Simulation summary

With PET-OMAD-S (machine-learned potential), we obtain for a neutral Ca vacancy in CaRuIrSi2 (I-4m2) (25-atom cell, from the pure elements) a ΔE_f of 3.6 eV.

With HSE06, we obtain for BaIrS2 (barium iridium sulfide) (Cmcm, #63) a computed energy gap of 0.0 eV.

Calculations on the (100) surface of VFePt2 (Pmmn) (8.6 Å film) with r2SCAN (remark: doubtful) yield an electron work function of 4.8 eV.

Calculations on platinum on the niobium site (11-fold site) in pentaniobium trisilicide (Fmmm, #69) (substituted fraction x = 1/20) with r²SCAN+SOC (remark: doubtful: it includes the strain energy of another functional's geometry) yield a substitutional energy of 1.3 eV.

With TASK, we obtain for a sheet of tellurium trioxide (C2/m, #12) (1L nanosheet) an EA of 5.7 eV.

With optB86b-vdW, we obtain for a neutral As vacancy (site 3 of 4) in In5Al2As7 (I-4m2) (28-atom cell, from the pure elements) (remark: doubtful: it includes the strain energy of another functional's geometry) a ΔE_f of 2.5 eV.

Calculations on Au8Sn2SiGeSb4 (C2/m, #12) with HISS yield an average volume per atom of 22 Å³ per atom.

Calculations on the (010) face of Ni2AuAgSn4 intermetallic (C2/m, #12) (6.1 Å thick film) with PBEsol yield a DOS within ~0.2 eV of E_F of 0.560 states/eV per atom.

With PBEsol+DMFT, we obtain for a neutral sulfur monovacancy (next to 2 Co, 1 Cr and 1 Mg) in MgCoCrS4 (magnesium cobalt chromium sulfide) (Imma, #74) (cell size N_atoms = 28) a maximum long-time d-shell magnetic moment in the paramagnetic phase of 3.296 μB and a largest equal-time local magnetic moment of any d shell of 3.496 μB.

With HSE06, we obtain for a (100) film of YbCu2Si2 (ytterbium copper silicide) (thickness: approx. 8 Å) a DOS within ~0.2 eV of E_F of 0.289 states/eV per atom.

With PBEsol, we obtain for RuPt2CuAl2 intermetallic (P-4m2, #115) a DOS within ~0.4 eV of E_F of 0.716 states/eV per atom.

Calculations on the (100) surface of Pd4Au3Sn (I4/mmm) (6.3 Å film) with r²SCAN+D3(BJ) yield a computed energy gap of 0.0 eV.

With PBEsol, we obtain for strontium on the barium site (6-fold site) in barium chromate(V) (R-3m, #166) (substituted fraction x = 1/6) (remark: doubtful: the cells may differ in a second way, such as a distortion that only some of them made, so their differences needn't come from the stated change) a DOS within ~0.4 eV of E_F of 0.399 states/eV per atom.

Calculations on SrGe2As2 (R-3m, #166) with r²SCAN+rVV10 yield an average volume per atom of 24 Å³ per atom.

With r²SCAN+rVV10, we obtain for Li substituting for Ga (site 1 of 2) in monoclinic Ga2S3 (Cc) (1 in 24) (remark: doubtful: it includes the strain energy of another functional's geometry) a substitutional energy of 1.3 eV.

With HSE06, we obtain for the (100) face of RbK2OsO4 (rubidium potassium osmium oxide) (I-4m2, #119) (15.8 Å thick film) (remark: doubtful: it includes the strain energy of another functional's geometry) an E_surf of 0.2 J m⁻².

With PBEsol, we obtain for a (101) film of VPd3Cu2 intermetallic (~13 Å thick ({301} of the parent tetragonal lattice), outermost Cu replaced by Ag) an electron work function of 4.5 eV.

With HSE06+D3, we obtain for Hf3Zr3S2Se10 (Cm, #8) an average volume per atom of 25 Å³ per atom.

With r²SCAN+SOC, we obtain for the (100) surface of Sc2RuZn4 (P4/nmm) (6.7 Å film) a DOS within ~0.2 eV of E_F of 0.439 states/eV per atom.

With r2SCAN, we obtain for a neutral copper monovacancy in YCu3O4 (yttrium copper oxide) (Pm-3n, #223) (32-atom cell, μ_i = μ_i(pure element)) a ΔE_f of 0.1 eV.

Calculations on Ag2FeSnSeS3 (Pmn21) with HSE06 (remark: not the ground state) yield a net magnetic moment μ of 0.5 μB per atom.

Calculations on Ag substituting for V in D022 VAl3 (I4/mmm) (1 in 9) with LDA (remark: doubtful: it includes the strain energy of another functional's geometry) yield a substitutional energy of 1.9 eV.

With HSE06, we obtain for the (110) surface of Fe3CoPt4 (P4/mmm) (3.8 Å film) (remark: doubtful: the cells may be in different spin or electronic states, so their differences needn't come from the stated change) a net magnetic moment μ of 1.8 μB per atom.

With PBEsol+DMFT, we obtain for CrCo2Ge (Cmmm) a maximum long-time d-shell magnetic moment in the paramagnetic phase of 2.941 μB and a largest equal-time local magnetic moment of any d shell of 3.315 μB.